| Compound | Case | Theory | Remark | Result |
|---|---|---|---|---|
| surface reaction SiH3I_ads → SiH3_ads + I_ads on NiSi(010) terminated by both Ni and Si atoms (axis convention b < a < c) | - | harmonic transition-state theory on r2SCAN+rVV10//rev-vdW-DF2 | the same calculation in rev-vdW-DF2 missed its lab check on barriers; a pose with a barely broken bond is lower; it probably has a faster way to split | log10 of the backward rate constant in s⁻¹ (300 °C, per site at unit coverages) 6.3 |
| elementary step cyclo[C(CH2CH3)CH2CH2CH2CH2]* → cyclo[C(CH2CH3)CH2CH2CH2CH]* + H* on the Al/Ru-terminated RuAl(110) surface | - | harmonic transition-state theory on r2SCAN+rVV10//rev-vdW-DF2 | the same calculation in rev-vdW-DF2 missed its lab check on barriers; the slab's lower magnetic state isn't used | log10 of the backward rate constant in s⁻¹ (300 °C, per site at unit coverages) 5.6 |
| reaction Rh(C2H4)2(Cp)* → Rh(C2H4)2* + (Cp)* on Rh(100) | - | harmonic transition-state theory on RPBE//rev-vdW-DF2 | the barrier may be too low, as DFT didn't follow the whole path | log10 of the backward rate constant in s⁻¹ (300 °C, per site at unit coverages) -1.2; log10 of the reaction probability per collision from the gas (300 °C) 0.0 |
| reaction Ir(MeCp)(cod)* → Ir(cyclo[C(CH2)CHCHCHCH])(cod)* + H* on Ir(100) | cod: 1,5-cyclooctadiene | harmonic transition-state theory on rev-vdW-DF2 | this method missed its lab check on barriers; an adsorbate's ring lies on the surface, and has nearly left its metal | log10 of the backward rate constant in s⁻¹ (300 °C, per site at unit coverages) -22.3 |